compound	space group	system	functional	remark	result
reaction CH3CC* + O* → CH2CC* + OH* on the Cu(111) surface	-	-	RPBE//rev-vdW-DF2	-	activation barrier from reactants adsorbed at infinite separation 0.64 eV
interstitial Cl in amorphous In-Zn oxide (In:Zn = 5:1)	-	at a site where it rests at charge -1 as a chloride ion, with Cl bonded to In at 2.64 Å, In at 2.92 Å, Fermi level at the conduction band minimum, against ½Cl2	HSE	a learned potential made the glass; not checked against measurements; one site in one model	formation energy at charge -1 0.22 eV
the gas-phase reaction [Al(NH2)3]2 → 2 Al(NH2)3	-	-	ωB97M-V//PBE0-D3(BJ)	not checked against measurements; a structure keeps a stray imaginary mode	reaction enthalpy for dissociation at 298 K 210.9 kJ/mol; ΔG (298 K, 1 bar) 158 kJ/mol; ΔG (500 K, 1 bar) 121 kJ/mol; ΔG (700 K, 1 bar) 85 kJ/mol
wurtzite GaN	P63mc	B diffusing interstitially, path: the lowest for long-range travel within one plane, charge +1	r²SCAN	a rival form or path lies close; not checked against measurements	lowest principal value of the migration dipole tensor, P_saddle − ⟨P_ground⟩ with the ground state averaged over its orientations (positive when it dilates the lattice) -18.3 eV; middle eigenvalue of ΔP = P_saddle − ⟨P_ground state⟩, with ⟨ ⟩ the average over orientations (positive for lattice expansion) -6.1 eV; max. principal value of the migration dipole tensor, transition state minus orientational average of the ground state (> 0 for expansion) 6.3 eV
AlN (wurtzite), Ga content 66.7% of cation sites	-	fully relaxed, single Ga32Al16N48 SQS	GGA-PBEsol	the same calculation in r2SCAN+rVV10 missed its lab check	ion-clamped dielectric constant perpendicular to c 5.34; ε∞ (E ∥ c) 5.53
amorphous InGaZnO4 generated with a cooling rate of 3 K/ps	-	O atom (bonded to 1 In, 1 Ga and 1 Zn; 3.55 Å from the defect) at an O vacancy (charge +2; the missing O was bonded to 2 Ga and 1 Zn; nearest metals Ga at 1.9 Å, Zn at 1.9 Å, Ga at 2.0 Å, Zn at 3.2 Å and Zn at 3.3 Å)	r²SCAN	not checked against measurements; a learned potential made the glass; without the cell's charged background, about 0.2 eV higher per unit of positive charge; with the core hole its sign may differ	O 1s binding energy shift in the initial-state approximation, relative to the O mean in the pristine film -0.47 eV; initial-state chemical shift of the O 1s XPS binding energy from the same atom's defect-free value -0.02 eV
W(NtBu)2(NMe2)2 adsorbed on Ru(0001), with a quarter layer of O in hcp hollows (2×2)	-	adsorbed without dissociation, 0.57/nm²	r2SCAN+rVV10	-	length of the shortest adsorbate-to-surface W-Ru bond 2.66 Å; length of the shortest adsorbate-to-surface C-Ru bond 2.50 Å; length of the shortest adsorbate-to-surface N-Ru bond 2.26 Å; length of the shortest adsorbate-to-surface W-O bond 2.02 Å; maximum adsorption-induced W–N bond length change 0.266 Å; maximum adsorption-induced C–N bond length change 0.081 Å
dangling bond of Si3≡C• type near the SiO2/4H-SiC(11-20) interface	-	0.9 Å into the 4H-SiC from interface 2, Fermi level at the VBM of 4H-SiC, against H2 molecules	HSE	one site in one model; not checked against measurements	defect formation energy with the hydrogen-passivated site as the starting structure, charge +1 2.16 eV; defect formation energy with the hydrogen-passivated site as the starting structure, charge 0 2.05 eV; defect formation energy with the hydrogen-passivated site as the starting structure, charge -1 3.99 eV
amorphous In-Ga-Zn-O (In:Ga:Zn = 10:1:1)	-	O atom (bonded to 3 In and 1 Zn; to 3 In without the defect; 2.26 Å from the defect) at an O vacancy (charge +2; the missing O was bonded to 2 In and 1 Zn; nearest metals In at 2.1 Å, Zn at 2.2 Å, In at 2.6 Å, In at 3.3 Å and In at 3.4 Å)	HSE06 on r2SCAN geometries	such values missed their lab check; a learned potential made the glass; the sign means little, as η is near 1	C_Q(¹⁷O) 2.71 MHz
Al7BN8	Cm	point defect Ti(B), chemically ordered alloy	r²SCAN	-	titanium Bader net charge at a total defect charge of +1 2.07 e; titanium Bader net charge at a total defect charge of 0 1.81 e; titanium Bader net charge at a total defect charge of -1 1.45 e
gas-phase dissociation SiMe3(acac)⁻ → SiMe3 + acac⁻	-	acac: acetylacetonato	ωB97M-V//ωB97X-D3(BJ)	not checked against measurements	energy change on dissociation at 0 K 1.84 eV
C at the asymmetric 52.2° grain boundary (3 -4 0)/(2 -11 10) (Σ75) in CsCl-type RuAl	-	lowest arrangement found, 1.5 solute atoms per nm²	r2SCAN + Landauer transport	this method missed its lab check on pure metals' clean boundaries	ΔγGB (specific resistance change from the clean GB) 0.184 fΩ m²; specific resistance (resistance × area) 1.52 fΩ m²; mean probability of electron backscattering into the (3 -4 0) grain for incidence from that grain 67.4 %; mean probability of electron backscattering into the (2 -11 10) grain for incidence from that grain 67.5 %; Landauer G/A 0.4426 ×10¹⁵ S/m²
adsorbate-free anatase TiO2(101)	-	etch step *TiBr2 + HBr(g) → *TiBr2-Br + H (on 1 O) (HBr splitting its H-Br bond; once the site has reacted with 2 HBr), in-plane cell area of 1.16 nm²	r2SCAN+rVV10	the reference surface relaxed to a lower form; the saddle covers only a later part of the step; the site starts with other ligands than the equation's	Ti-Br distance at the transition state (a bond that the reaction forms) 2.96 Å; scissile Br–H bond length in the transition structure 1.50 Å
aqueous half-reaction [Mn(OH)3(H2O)3] + H⁺ + e⁻ ⇌ [Mn(OH)2(H2O)3] + H2O	-	-	PBE0-D3(BJ)/SMD//B3LYP-D4 with no outer waters	the same calculation in ωB97M-V/SMD missed its lab check; the method's mean absolute error on like measurements is 0.38 V	E° vs SHE 0.64 V
the gas-phase reaction BH3(PH3) → BH3 + PH3	-	-	r2SCAN-D4//PBE0-D3(BJ)	this method missed its lab check	enthalpy of bond dissociation at 298 K 116.3 kJ/mol
neutral Zn atom interacting with a neutral Xe atom in vacuum	-	most stable electronic state found, E = 0 for the dissociated atoms	scalar-relativistic MP2	not checked against measurements	energy relative to the separated atoms at R = 1.6 Å 17.26 eV; energy relative to the separated atoms at R = 1.8 Å 8.868 eV; energy relative to the separated atoms at R = 2 Å 4.821 eV; energy relative to the separated atoms at R = 2.2 Å 2.756 eV; energy relative to the separated atoms at R = 2.4 Å 1.621 eV; energy relative to the separated atoms at R = 2.6 Å 0.957 eV
gaseous TiHCl	-	name: chlorohydridotitanium	B2GP-PLYP-D3(BJ)//ωB97X-D3(BJ)	not checked against measurements; a ground state's spin is unsure	EA_ad 0.83 eV; negative-ion vertical detachment energy 0.97 eV
Si(001)-(2×1):Cl surface	-	band of the Ge-Si stretch of Si bonded to three Cl and Ge (mixed with the skeletal bend at Si bonded to three Cl and Ge; symmetric Si-Cl stretch of Cl bonded to Si; one mode per cell) at the reacting site after the step SiCl2(g) + Cl* → SiCl3* (at a surface Ge atom next to Si), simulation cell of 2.4 nm²	r2SCAN+rVV10	not checked against measurements; this method's intensities are noisy on Si and Ge, and weak ones by twofold or more; the product may have lower forms	per-cell infrared absorption intensity for light polarized normal to the surface 0.5 km/mol
amorphous SiO2	-	reaction Si-O + HCl → Si-Cl + H-O of one molecule with one Si-O bond, at one 1.63 Å bond picked for a low transition state, with the attacked Si bonded to 4 O, and the leaving O to 2 Si at an angle of 122° to the bond, at the transition state	r2SCAN+rVV10	a learned potential made the glass; the highest of 2 saddles	QTAIM charge of the attacked Si center 3.20 e; QTAIM charge of the leaving O atom -1.55 e; Bader effective charge of the Cl atom originating from the molecule -0.71 e; net Bader charge on the transferring H 0.66 e
gaseous Sr(allyl)	-	name: (allyl)strontium	ωB97M-V without VV10//ωB97X-D3(BJ)	not checked against measurements	average static electronic dipole polarizability 29.6 Å³
an isolated pair of neutral Mo and Rh atoms	-	lowest electronic state found, spin-unrestricted	scalar-relativistic Hartree-Fock	unlike r2SCAN's	difference between the numbers of majority- and minority-spin electrons at 0.4 Å 3; difference between the numbers of majority- and minority-spin electrons at 0.45 Å 3; difference between the numbers of majority- and minority-spin electrons at 0.7 Å 5
Ti(HI)(NH)I3 on the mixed nitrogen/titanium-terminated TiN (100) surface	-	-	rev-vdW-DF2	-	net adsorbate charge (Bader partitioning of the electron density) -0.92 e; ΔΦ upon adsorption (1 adsorbate per 1.07 nm²) 0.90 eV; largest harmonic frequency of the adsorbed species 3404 cm-1
zincblende AlAs	F-43m	point defect Fe(i), defect conc. 1E20/cm³, zero charge, 2 unpaired e⁻	HSE06 (partly with r2SCAN force constants) + T-matrix and Boltzmann transport	the same calculation in r2SCAN missed its lab check; leaves out scattering by the defect's spin or reorientation	κL at 200 K 72.6 W/(m K); κL at 400 K 40.8 W/(m K); κL at 600 K 28.3 W/(m K)
P in place of one Al atom 4.4 Å below the Al/Ir-terminated IrAl(110) surface	-	-	r2SCAN+rVV10 on rescaled rev-vdW-DF2 geometries	the same calculation in rev-vdW-DF2 missed its lab check on pure metals	ΔE for host + PH3(g) → host with P in place of one Al + 3/2 H2(g) + Al(s) 2.92 eV